{"formula": "Hf4BiSbP2", "sg": "P-6m2", "xc": "DFT (r2SCAN)", "remark": "metallic, and in good metals electrons carry most of the heat", "K/G": 1.72, "longitudinal wave velocity [km/s]": 4.49, "speed of sound (transverse waves) [km/s]": 2.57, "Debye velocity [km/s]": 2.85, "Θ_D [K]": 308, "minimum lattice thermal conductivity [W/m-K]": 0.71}
{"formula": "SrHfZrIr2", "sg": "I-4m2", "xc": "DFT (r2SCAN)", "remark": "metallic, and in good metals electrons carry most of the heat", "K/G": 3.72, "longitudinal wave velocity [km/s]": 3.87, "speed of sound (transverse waves) [km/s]": 1.72, "Debye velocity [km/s]": 1.94, "Θ_D [K]": 204, "minimum lattice thermal conductivity [W/m-K]": 0.51}
{"formula": "SrMg6Zn3", "sg": "P21/m", "xc": "DFT (r2SCAN)", "remark": "metallic, and in good metals electrons carry most of the heat", "K/G": 1.78, "longitudinal wave velocity [km/s]": 4.74, "speed of sound (transverse waves) [km/s]": 2.69, "Debye velocity [km/s]": 2.99, "Θ_D [K]": 317, "minimum lattice thermal conductivity [W/m-K]": 0.71}
{"formula": "Cs2ZnRu(CN)6", "sg": "Fm-3m", "xc": "DFT (r2SCAN)", "K/G": 6.09, "longitudinal wave velocity [km/s]": 4.79, "speed of sound (transverse waves) [km/s]": 1.76, "Debye velocity [km/s]": 2.00, "Θ_D [K]": 224, "minimum lattice thermal conductivity [W/m-K]": 0.66}
{"formula": "Ta6NbRh", "sg": "Amm2", "xc": "DFT (r2SCAN)", "remark": "metallic, and in good metals electrons carry most of the heat", "K/G": 2.70, "longitudinal wave velocity [km/s]": 4.57, "speed of sound (transverse waves) [km/s]": 2.27, "Debye velocity [km/s]": 2.55, "Θ_D [K]": 293, "minimum lattice thermal conductivity [W/m-K]": 0.76}
{"formula": "RbCuO", "sg": "I4/mmm", "xc": "DFT (r2SCAN)", "K/G": 2.51, "longitudinal wave velocity [km/s]": 3.36, "speed of sound (transverse waves) [km/s]": 1.71, "Debye velocity [km/s]": 1.92, "Θ_D [K]": 205, "minimum lattice thermal conductivity [W/m-K]": 0.48}
{"formula": "CoSnO3", "sg": "R-3", "xc": "r2SCAN+U", "K/G": 2.65, "longitudinal wave velocity [km/s]": 6.32, "speed of sound (transverse waves) [km/s]": 3.17, "Debye velocity [km/s]": 3.55, "Θ_D [K]": 469, "minimum lattice thermal conductivity [W/m-K]": 1.4}
{"formula": "MoIr5", "sg": "P-62m", "xc": "DFT (r2SCAN)", "remark": "metallic, and in good metals electrons carry most of the heat", "K/G": 2.06, "longitudinal wave velocity [km/s]": 5.44, "speed of sound (transverse waves) [km/s]": 2.96, "Debye velocity [km/s]": 3.30, "Θ_D [K]": 404, "minimum lattice thermal conductivity [W/m-K]": 1.1}
{"formula": "Sr4SbAs2", "sg": "I-42d", "xc": "r2SCAN+rVV10", "remark": "metallic, and in good metals electrons carry most of the heat", "K/G": 2.08, "longitudinal wave velocity [km/s]": 3.70, "speed of sound (transverse waves) [km/s]": 2.00, "Debye velocity [km/s]": 2.24, "Θ_D [K]": 211, "minimum lattice thermal conductivity [W/m-K]": 0.43}
{"formula": "BaPdAsO6", "sg": "P312", "xc": "DFT (r2SCAN)", "remark": "metallic, and in good metals electrons carry most of the heat", "K/G": 2.92, "longitudinal wave velocity [km/s]": 5.40, "speed of sound (transverse waves) [km/s]": 2.62, "Debye velocity [km/s]": 2.94, "Θ_D [K]": 360, "minimum lattice thermal conductivity [W/m-K]": 1.0}
{"formula": "ZrRhPtAu", "sg": "Pmmm", "xc": "DFT (r2SCAN)", "remark": "metallic, and in good metals electrons carry most of the heat", "K/G": 2.18, "longitudinal wave velocity [km/s]": 4.83, "speed of sound (transverse waves) [km/s]": 2.57, "Debye velocity [km/s]": 2.87, "Θ_D [K]": 337, "minimum lattice thermal conductivity [W/m-K]": 0.86}
{"formula": "Sc3PdAu2In3", "sg": "P-62m", "xc": "DFT (r2SCAN)", "remark": "metallic, and in good metals electrons carry most of the heat", "K/G": 2.13, "longitudinal wave velocity [km/s]": 4.33, "speed of sound (transverse waves) [km/s]": 2.33, "Debye velocity [km/s]": 2.60, "Θ_D [K]": 285, "minimum lattice thermal conductivity [W/m-K]": 0.68}
{"formula": "FeCuAl2", "sg": "Fm-3m", "xc": "DFT (r2SCAN)", "remark": "metallic, and in good metals electrons carry most of the heat", "K/G": 1.65, "longitudinal wave velocity [km/s]": 6.60, "speed of sound (transverse waves) [km/s]": 3.82, "Debye velocity [km/s]": 4.24, "Θ_D [K]": 543, "minimum lattice thermal conductivity [W/m-K]": 1.5}
{"formula": "BaSrCa2S4", "sg": "Imma", "xc": "r2SCAN+rVV10", "K/G": 1.58, "longitudinal wave velocity [km/s]": 5.48, "speed of sound (transverse waves) [km/s]": 3.21, "Debye velocity [km/s]": 3.56, "Θ_D [K]": 357, "minimum lattice thermal conductivity [W/m-K]": 0.75}
{"formula": "NbFeRhPt", "sg": "Pmmm", "xc": "DFT (r2SCAN)", "remark": "metallic, and in good metals electrons carry most of the heat", "K/G": 1.87, "longitudinal wave velocity [km/s]": 5.57, "speed of sound (transverse waves) [km/s]": 3.12, "Debye velocity [km/s]": 3.47, "Θ_D [K]": 423, "minimum lattice thermal conductivity [W/m-K]": 1.1}
{"formula": "CaCoB", "sg": "P4/nmm", "xc": "r2SCAN+rVV10", "remark": "metallic, and in good metals electrons carry most of the heat", "K/G": 1.43, "longitudinal wave velocity [km/s]": 5.83, "speed of sound (transverse waves) [km/s]": 3.51, "Debye velocity [km/s]": 3.88, "Θ_D [K]": 450, "minimum lattice thermal conductivity [W/m-K]": 1.1}